Calculated properties

When a Mo atom (in F5Mo; bonded to 5 F, and to O of the surface) of reacted MoF6 (split into F5MoO (with O from the slab, on In) and F (on In)) on bare (111) surface of cubic bixbyite In2O3 (adsorbed at an areal density of 0.56/nm²) is calculated with HSE06 ΔSCF on r²SCAN+rVV10 geometries (remark: not checked against measurements; other products may be lower; less sure, as electrons probably drifted into a level that the hole pulls down; less sure for a transition metal in a compound), the Mo 3d5/2 CLS relative to Mo coordinated to 6 F in an isolated MoF6 molecule is -4.62 eV.
When a Mo atom (bonded to 5 Cl) of intact adsorbed MoCl5 on clean (100) surface of silicon with p(2×2) ordering of buckled dimers (adsorbed at an areal density of 0.85/nm²) is calculated with r²SCAN ΔSCF on r²SCAN+rVV10 geometries (remark: not checked against measurements; may be in another magnetic state; at best metastable, as a reacted form is lower; less sure, as electrons probably drifted into a level that the hole pulls down; about the mean of a spin-split line; less sure for a transition metal in a compound), the Mo 3d5/2 chemical shift relative to Mo bonded to 6 C in gas-phase hexacarbonylmolybdenum(0) is -0.88 eV and the final-state (screening) part of the Mo 3d5/2 shift (relative to Mo bonded to 6 C in gaseous hexacarbonylmolybdenum) is -3.06 eV.